Computed values

When the (Sc$_{\mathrm{Hf}}$ + N$_{\mathrm{O}}$) complex in monoclinic HfO$_2$ (charge -1, spin 1/2, on the O site with 4 Hf at a mean 2.20 Å, about C1 symmetry, nucleus: O with 2 Hf at 2.04 to 2.10 Å and 1 Sc at 2.07 Å, 2.63 Å from the atom with the most spin, mean of 2 alike) is calculated with r2SCAN on HSE06 geometries (remark: this charge is never the stable one; in a test radical the isotropic part was over 25% off the all-electron value), the isotropic part of the ¹⁷O hyperfine tensor is -15.6 MHz and the anisotropic ¹⁷O hyperfine coupling constant b (A∥ = a + 2b) is -6.89 MHz.
When Sc on Ge's site in rutile GeO2 (P42/mnm) (with the pure elements as reservoirs) is calculated with HSE06 (remark: a hybrid suits this metal reservoir poorly; not checked against measurements), the formation energy with the Fermi level at midgap is -3.55 eV, the defect charge state q (E$_F$ at midgap) is -1 e, the formation energy E$_f$ of the defect with charge 0 for a Fermi level at the top of the valence band is -1.91 eV and the formation energy E$_f$ of the defect with charge -1 for a Fermi level at the top of the valence band is -1.66 eV.
When the (P$_{\mathrm{Ge}}$ + Bi$_{\mathrm{Ge}}$) complex in alpha-Ge (at the measured lattice, charge +1, spin 1/2, about Cs symmetry, nucleus: Ge with 4 Ge at 2.43 to 2.44 Å, 3.76 Å from the atom with the most spin, mean of 2 alike) is calculated with PBEsol on HSE06 geometries (remark: this charge is never the stable one), the Voronoi spin population of the atom is 0.012 electrons.
We ran HSE06 on r2SCAN geometries on an O vacancy holding one H (charge 0; as H on metal; the missing O was bonded to 2 In and 1 Zn; nearest metals In at 2.1 Å, In at 2.2 Å, Zn at 2.8 Å, In at 3.5 Å and Zn at 3.7 Å) in In-Zn-O in the amorphous phase (In:Zn at. ratio 2:1) (remark: not checked against measurements; a learned potential made the glass; it may ionize in a larger cell; this form is never the stable one in HSE06) and found that its standard deviation of the full EPR spectrum due to In, Ga and H hyperfine splittings is 531.7 mT, its standard deviation σ of the entire In, Ga and H hyperfine pattern in ESR after removing the nucleus with the largest contribution is 27.1 mT and its spin delocalization (participation ratio, fraction of the ~170-atom cell) is 0.026.
When an isolated [10$\bar{1}$0] nanowire with a diameter of 0.82 nm, made of TaSi$_2$ (P6$_2$22, hexagonal) (modeled as a periodic Ta$_{10}$Si$_{20}$ cell of 30 atoms) is calculated with r2SCAN, the average bond length change upon relaxation from the ideal cut is -1.5 % and the maximum wire width measured from nucleus to nucleus is 7.0 angstrom.
We ran DD-PBE0 on HSE06 geometries on the Ir$_{\mathrm{i}}$ defect in β-Si$_3$N$_4$ (charge +1, spin 1, about S6 symmetry, nucleus: Si with 4 N at 1.71 to 1.76 Å, 2.81 Å from the atom with the most spin, mean of 6 alike) and found that its Voronoi spin population of the atom is -0.003 electrons.
We ran HSE06-D3(BJ)//r2SCAN+rVV10 on the etch reaction CuCl(s) + NMe3(g) → CuCl(NMe3)(g) of bulk crystalline CuCl (F-43m) (remark: only r2SCAN+rVV10 has a lab check's verdict) and found that its overall reaction energy per removed atom is 0.71 eV.
We ran r2SCAN on a Zn atom (bonded to 4 O; 2.98 Å from the defect) at an O vacancy holding one H (charge -1; as H on metal; the missing O was bonded to 1 In, 1 Ga and 1 Zn; nearest metals Ga at 1.8 Å, Zn at 2.5 Å, In at 2.6 Å, Zn at 3.0 Å and In at 3.5 Å) in non-crystalline In–Ga–Zn oxide with [In]:[Ga]:[Zn] = 4:2:3 (remark: such values missed their lab check; a learned potential made the glass; it may ionize in a larger cell; metals trap two of the electrons, and in HSE06 such forms are almost never as stable as charge +1) and found that its nuclear quadrupole coupling constant C_Q of ⁶⁷Zn is 53.8 MHz and its electric-field-gradient (EFG) asymmetry η is 0.26.
We ran HSE06 on r2SCAN geometries on an O atom (bonded to 1 Ga and 3 Zn; 2.73 Å from the defect) at an O vacancy (charge +2; the missing O was bonded to 1 In, 1 Ga and 2 Zn; nearest metals In at 2.2 Å, Zn at 2.3 Å, Ga at 2.5 Å, Zn at 2.6 Å and In at 3.6 Å) in non-crystalline In–Ga–Zn oxide with [In]:[Ga]:[Zn] = 3:2:1 (remark: such values missed their lab check; a learned potential made the glass; includes a lasting rearrangement of the glass) and found that its ¹⁷O quadrupolar coupling constant C_Q is 2.87 MHz.
We ran LAK on r2SCAN geometries on a Ga atom (bonded to 4 O; 3.41 Å from the defect) at an O vacancy (charge 0; the missing O was bonded to 1 In and 2 Ga; nearest metals In at 1.2 Å, Ga at 1.6 Å, Ga at 3.2 Å, Ga at 3.3 Å and Ga at 3.4 Å) in non-crystalline In–Ga–Zn oxide with [In]:[Ga]:[Zn] = 1:4:1 (remark: such values missed their lab check; a learned potential made the glass; includes a lasting rearrangement of the glass) and found that its ⁷¹Ga quadrupolar coupling constant C_Q is -16.6 MHz.
When the step in which adsorbed CH$_2$C(O)CHC(CH$_2$)O and adsorbed O react to give adsorbed CH$_2$C(O)CHC(CH)O and adsorbed OH on Ir(100) is calculated with harmonic transition-state theory on optB88-vdW//rev-vdW-DF2 (remark: the same calculation in rev-vdW-DF2 missed its lab check on barriers), the log10 of the forward rate constant in s⁻¹ at 200 °C, per site at unit coverages is 1.8, the log10 of the forward rate constant in s⁻¹ at 300 °C, per site at unit coverages is 3.7, the log10 of the forward rate constant in s⁻¹ at 400 °C, per site at unit coverages is 5.1 and the log10 of the site-normalized backward rate constant in s⁻¹ at unit coverages, 300 °C is 3.4.
When the reaction W(CH3)2(CH)* → W(CH3)(CH)* + CH3* on W(110) is calculated with harmonic transition-state theory on optB88-vdW//rev-vdW-DF2 (remark: the same calculation in rev-vdW-DF2 missed its lab check on barriers; an earlier saddle may be higher), the base-10 logarithm of the forward reaction rate constant in s⁻¹ at 200 °C is 6.6, the base-10 logarithm of the forward reaction rate constant in s⁻¹ at 300 °C is 7.7, the base-10 logarithm of the forward reaction rate constant in s⁻¹ at 400 °C is 8.4 and the log10 of the site-normalized backward rate constant in s⁻¹ at unit coverages, 300 °C is 6.6.
We ran binary-encounter-Bethe (BEB) theory on G0W0 levels//ωB97X-D3(BJ) on gaseous PH2(OiPr) (name: isopropoxyphosphine) (remark: not checked against measurements) and found that its Maxwellian electron-impact ionization rate coefficient at T$_e$ = 2 eV is 3e-16 m³/s, its Maxwellian electron-impact ionization rate coefficient at T$_e$ = 3 eV is 2.6e-15 m³/s, its Maxwellian electron-impact ionization rate coefficient at T$_e$ = 5 eV is 1.8e-14 m³/s and its Maxwellian electron-impact ionization rate coefficient at T$_e$ = 10 eV is 9.8e-14 m³/s.
When the reaction O-WF3(OH)2* + H2O → O-WF2(OH)3* + HF (co-reactant's ligand exchange; following O-H* + WF6 → O-WF5* + HF and then O-WF5* + H2O → O-WF4(OH)* + HF and then O-WF4(OH)* + H2O → O-WF3(OH)2* + HF; the grafted W is bonded to one O of the surface) on α-cristobalite SiO$_2$(101) at a hydroxyl coverage of 4.9 nm⁻² (one OH per silanol Si) (calculated in a cell of 1.63 square nanometers) is calculated with rev-vdW-DF2//r2SCAN+rVV10 (remark: not checked against measurements), the reactant E$_{ad}$ (negative for exothermic adsorption) is -0.80 eV, the E$_{rxn}$ (non-interacting reactants to non-interacting products) is 0.37 eV, the reaction energy at the best site found, after byproduct desorption and relative to the separated reactants is 0.31 eV, the ΔE$_{rxn}$ from separated reactants to products still adsorbed on the surface is -0.21 eV and the volatile by-product desorption energy is 0.58 eV.
When an In atom (bonded to 5 O; 3.95 Å from the defect) at an O vacancy holding one H (charge -1; as H on metal; the missing O was bonded to 1 In, 1 Ga and 2 Zn; nearest metals Zn at 1.3 Å, Ga at 1.9 Å, Zn at 1.9 Å, In at 2.6 Å and Ga at 3.2 Å) in amorphous InGaZnO$_4$ generated with a cooling rate of 3 K/ps is calculated with r2SCAN (remark: not checked against measurements; a learned potential made the glass; it may ionize in a larger cell; metals trap two of the electrons, and in HSE06 such forms are almost never as stable as charge +1; without the cell's charged background, about 0.2 eV higher per unit of positive charge; with the core hole its sign may differ), the In 1s binding energy shift in the initial-state approximation, relative to the In mean in the pristine film is -0.15 eV and the initial-state chemical shift of the In 1s XPS binding energy from the same atom's defect-free value is -0.09 eV.
When the entrance-channel complex of the gas-phase Hf(OH)$_3$I + H$_2$O → Hf(OH)$_4$ + HI protolysis (multiplicity = 1) is calculated with ωB97X-D3(BJ), the entropy relative to the separated reactants at 298 K and 1 bar is -141.4 J/(mol K) and the Hirshfeld charge of the first reactant fragment is -0.18 e.
We ran DD-PBE0 on HSE06 geometries on the (Vac$_{\mathrm{Ga}}$ + N$_{\mathrm{P}}$) complex in zinc-blende GaP (charge -1, spin 1, about C3v symmetry, nucleus: Ga with 4 P at 2.36 to 2.37 Å, 4.64 Å from the atom with the most spin, mean of 3 alike) and found that its Voronoi spin population of the atom is -0.001 electrons.
When the Cl_O defect in amorphous Ga$_2$O$_3$ (O site originally coordinated by three Ga atoms at 1.81, 1.89 and 1.90 Å) is calculated with HISS (remark: a learned potential made the glass; not checked against measurements; one site in one model; includes a lasting rearrangement of the glass), the Fermi level, counted upwards from the conduction band minimum, at which the ion takes two electrons and parts into a neutral O vacancy and a distant ion (charge +1) is -0.64 eV.
We ran r2SCAN on r2SCAN+rVV10 geometries on one Ar atom in amorphous HfAl2O5 (at one cell's lowest site, centred 2.11 Å from the nearest atom of the undisturbed glass, closest contact Ar to O 2.59 Å) (remark: not checked against measurements; a learned potential made the glass; bonds of the glass change) and found that its solution energy (relative to the free gas, negative if bound) is 2.16 eV.
We ran r2SCAN+rVV10 on a surface O atom (bonded to 3 Zr, and to Si of the adsorbate; 0.9 Å below the adsorbate-free surface's top heavy atom) beside intact adsorbed SiF4 on hydroxylated monoclinic ZrO2(-111), with 4.5 bridging OH per nm² (coverage 0.75 per nm²) (remark: a bond of the surface opens) and found that its smallest bond length d(O–Zr) is 2.24 angstrom, its maximum bond distance r$_{max}$(O–Zr) is 2.34 angstrom and its surface–adsorbate O–Si bond length is 1.78 angstrom.
When interstitial As in galena (PbS) (Fm-3m) (with the pure elements as reservoirs) is calculated with rev-vdW-DF2 with HSE06 band edges (remark: a lower state may be missing; not checked against measurements), the formation energy with the Fermi level at midgap is 2.69 eV and the defect charge state q (E$_F$ at midgap) is 1 e.
When SiH$_3$Cl/Si-terminated NbSi$_2$(10$\bar{1}$2) with an Cl precoverage of 9.1 nm⁻² (1.53 nm² of surface per periodic cell) is calculated with rev-vdW-DF2 (remark: this method missed its lab check on clean surfaces; the surface itself rearranges; the layer rearranges into a lower form than its reference; an adsorbed state may be short-lived; the layer has a lower arrangement that the search missed; the search may have missed a lower arrangement of the layer; may include a further rebuilding of the surface; it binds differently on the clean surface), the change in adsorbate binding energy from the clean surface (positive = weakened, negative = strengthened) is 0.71 eV.
We ran r2SCAN-D4//ωB97X-D3(BJ) on the ligand redistribution HfHI$_3$(g) + SiH$_4$(g) → HfH$_2$I$_2$(g) + SiH$_3$I(g) (remark: not checked against measurements) and found that its H(products) − H(reactants) at 298 K is 126.4 kJ/mol.
When a C atom (bonded to 3 H and C) of intact adsorbed EtSH on a-Ta$_2$O$_5$ with OH coverage of 4.7 nm⁻² (surface coverage 0.79 nm⁻²) is calculated with r2SCAN+rVV10 (remark: one small patch, and a learned potential made the glass; the surface is metastable, as it has a lower form), the C–H bond length is 1.09 angstrom, the C-C bond distance is 1.52 angstrom and the perpendicular height above the outermost heavy atom of the adsorbate-free substrate is -1.3 angstrom.
We ran rev-vdW-DF2 on the reaction ScCp2Cl* → ScCp2* + Cl* on Sc/Si-terminated ScSi(010) (axes c < a < b) (remark: this method puts whole depositions too far uphill) and found that its ΔE of reaction with adsorbates at infinite separation is -0.10 eV.
We ran r2SCAN+rVV10//rev-vdW-DF2 on I(ads) on CoSi(100) with Co/Si termination and 8.5 Cl(ads) per nm² already present (1.17 nm² of surface per periodic cell) (remark: the same calculation in rev-vdW-DF2 missed its lab check on clean surfaces; the surface itself rearranges; the layer rearranges into a higher form than its reference, and a lower one may exist; the slab's lower magnetic state isn't used) and found that its adsorption energy ΔE$_{ads}$ (exothermic negative) is -1.26 eV and its change in adsorbate binding energy from the clean surface (positive = weakened, negative = strengthened) is 1.53 eV.
We ran r2SCAN on the (Y$_{\mathrm{Al}}$ + Si$_{\mathrm{Al}}$) complex in wurtzite AlN (P6$_3$mc, hexagonal) (defect charge +1, C1 point symmetry) and found that its average distance between the defect Si atom and 4 neighboring N atoms is 1.767 angstrom and its net integrated spin magnetization is 0 μB.
We ran ωB97M-V//ωB97X-D3(BJ) on the gas-phase dissociative electron attachment e⁻ + CoCp(CO)(CNMe) → CoCp(CNMe)⁻ + CO (CNMe: methyl isocyanide) (remark: not checked against measurements; the double hybrid and the other functionals disagree; spin-contaminated) and found that its thermochemical threshold at 0 K is 0.60 eV.
When the reaction CH3OH* → CH3* + OH* on Rh(111) precovered with 1.3 acac per nm² (1.57 nm² cell, acac: acetylacetonate) is calculated with rev-vdW-DF2, the C-O bond length in the transition state (breaking bond) is 1.92 angstrom, the imaginary frequency of the transition state (magnitude, rigid slab) is 596 cm^-1, the net atomic Bader charges summed over the adsorbate in the transition state is -0.10 e and the ZPE correction to the forward barrier is -0.13 eV.
We ran HSE06 on r2SCAN geometries on an O atom (bonded to 3 Ga; 2.89 Å from the defect) at an O vacancy (charge 0; the missing O was bonded to 3 Ga; nearest metals Ga at 1.4 Å, Ga at 1.6 Å, Ga at 2.6 Å, Ga at 3.3 Å and Ga at 3.3 Å) in Ga-Zn-O in the amorphous phase (Ga:Zn at. ratio 5:1) (remark: such values missed their lab check; a learned potential made the glass; includes a lasting rearrangement of the glass) and found that its ¹⁷O quadrupolar coupling constant C_Q is 6.31 MHz.
We ran HSE06 on interstitial Ru in zinc-blende GaAs (F-43m) (net spin 1 μB at charge +1 and 2 μB at charge 0) (remark: such values missed their lab check) and found that its free-to-bound emission linewidth at 0 K (electron capture in charge state +1) is 0.11 eV and its PL FWHM (0 K, hole capture, initial charge 0) is 0.12 eV.
When an intermediate minimum on the potential energy surface for the gas-phase oxidative addition CoH(PF$_3$)$_3$ + H$_2$ → CoH$_3$(PF$_3$)$_3$ (S = 0, new bonds formed and old bonds not yet broken) is calculated with PBE0-D3(BJ)//ωB97X-D3(BJ) (ωB97X-V for some structures) (remark: not checked against measurements), the enthalpy change from the free reactants at 298 K is -88.1 kJ/mol.